First-principles data

* [Ca(NH2OH)(OH)(H2O)6]⁺ in aqueous solution, dodecahedral, singlet, ligand bound by 1 amine N, protonated at O on N; ligand, in any protonation state: hydroxylamine: ωB97M-V/SMD//B3LYP-D4 with no outer waters partial charge on Ca from IAO population analysis 1.75 e, q_IAO(NH2OH ligand) -0.12 e, mean net charge per inner-sphere water molecule in the intrinsic atomic orbital basis 0.02 e, IAO charge on the hydroxide ligand -0.77 e, IAO partial charge of the most positively charged hydrogen atom 0.423 e